Calculated properties

At the LDA level, Al2In (I4/mmm, tetragonal) (at 12 GPa) shows a density of states within about 0.2 eV of the Fermi level of 0.384 states/eV per atom.
According to PBE, W2RuAl5 (P4/mmm) has a calculated band gap of 0.00 eV.